Computed values

β″-MgAl3 / PBEsol / electron-phonon coupling constant λ 0.398 / electrons' mean free path at 300 K 18.22 nm
Ir-Ru-Cu-Al compound IrRuCuAl (F-43m, no. 216) / r2SCAN / electron-phonon coupling constant λ 0.459 / electrons' mean free path at 300 K 3.723 nm
titanium gold tin carbide (Ti4AuSnC2) (P-6m2, no. 187), keeping the V4AuSnC2 lattice / PBEsol (remark: doubtful) / electron-phonon coupling constant λ 0.518
Zr-Ta-Al compound ZrTaAl (Imma, no. 74) / r2SCAN / electron-phonon coupling constant λ 0.736 / electrons' mean free path at 300 K 2.382 nm
niobium carbide (Nb2C) (Pnnm, no. 58) / PBEsol / electron-phonon coupling constant λ 0.313 / electrons' mean free path at 300 K 7.755 nm
Pt2Al (Fm-3m) / PBEsol / electron-phonon coupling constant λ 0.151 / electrons' mean free path at 300 K 34.97 nm
scandium magnesium oxide (Sc3MgO) (Pm-3m, no. 221), keeping the Sc3ZnO lattice / PBEsol / electron-phonon coupling constant λ 0.175 / electrons' mean free path at 300 K 10.35 nm
PtCuAl (Ama2) / r2SCAN / electron-phonon coupling constant λ 0.393 / electrons' mean free path at 300 K 10.10 nm